First-principles data

Crystal & Space group & Method & net spin moment [μB/atom] \\
\hline
V$_{4}$C$_{2}$N & R$\bar{3}$m & r2SCAN meta-GGA & 0.00 \\
InN$_{3}$ & I4/mcm & r2SCAN meta-GGA & 0.00 \\
PdF2-type CoF$_{2}$ & - & r2SCAN+U & 0.00 \\
MgScO(BO$_{3}$) & C2/m & DFT (PBE) & 0.00 \\